According to r²SCAN, monoclinic Pt2RhLa2Ca2 [C2/m, #12] has a V_zz at the La nucleus of 4.14 ×10²¹ V/m².
At the r²SCAN+rVV10 with HSE06 band edges level, NiAl(110) on LiAlO2(100) shows an E_c − E_F at the interface of 2.90 eV.
According to r²SCAN, tetragonal AuPd2Sr5 [I4/mcm, #140] has an Au quadrupolar coupling magnitude of 215 MHz and a highest ν_NQR(Au) of 107 MHz.
At the r²SCAN+rVV10 with HSE06 band edges level, Mn on Sc's site in Sc2TeSe2 [Immm] (in the growth that favours it most) shows a formation energy with the Fermi level at midgap of 0.55 eV.
At the r²SCAN level, cubic InTi3 [Pm-3m, #221] shows a Curie temp. of 435 K, a T_MF of 659 K, a paramagnetic Curie–Weiss temperature of 659 K, a magnon energy bandwidth of 414 meV, a D_sw of 149 meV Å² and a magnetic exchange stiffness (A_ex) of 3.7 pJ/m.
At the r²SCAN level, orthorhombic AlGa2PtLa [Imm2, #44] shows a V_zz at the Pt nucleus of 4.39 ×10²¹ V/m² and a Pt quadrupolar asymmetry parameter η_Q of 0.03.
According to r²SCAN with HSE06 band edges, niobium-site tungsten in tetragonal NbGaSr2O6 [I4/m, #87] (remark: further charges may be stable) has an emission bandwidth at 300 K for hole capture by a center of charge 0 of 0.70 eV.
At the level of a learned potential, Se-As-Sb glass (10 at.% As and 9 at.% Sb, balance Se) (remark: the network and its density may be an artifact of the potential) shows a mean coordination number ⟨r⟩ of 2.207.
At the r²SCAN with HSE06 band edges level, germanium-site silicon in rutile germanium dioxide [P4_2/mnm, #136] (growth conditions most conducive to defect formation) shows an E_form at the VBM (q = +1) of 0.46 eV and an E_form at the VBM (q = 0) of 0.69 eV.
According to r²SCAN+rVV10, rhombohedral Au3Cs8Cl4F [R-3m, #166] has a V_zz at the Au nucleus of -1.69 ×10²¹ V/m², an Au quadrupolar asymmetry parameter η_Q of 0.68, an Au quadrupolar coupling magnitude of 22.3 MHz, a highest ν_NQR(Au) of 12.0 MHz and a F quadrupolar asymmetry parameter η_Q of 0.00.
At the r²SCAN level, orthorhombic AuSc4GeO [Cmcm, #63] shows a V_zz at the Au nucleus of 25.8 ×10²¹ V/m², an Au quadrupolar asymmetry parameter η_Q of 0.16, an Au quadrupolar coupling magnitude of 341 MHz and a highest ν_NQR(Au) of 171 MHz.
At the r²SCAN with HSE06 band edges level, a missing fluorine atom in tetragonal Mg2NF [I4_1/amd, #141] (growth conditions most conducive to defect formation) shows an E_form at the VBM (q = +1) of -1.64 eV and an E_form at the VBM (q = 0) of 0.64 eV.